When weissbergite (thallium antimony disulfide) is calculated with r²SCANh (remark: of the electrons alone, at long wavelengths), the n is 2.80 and the optical birefringence is 0.601.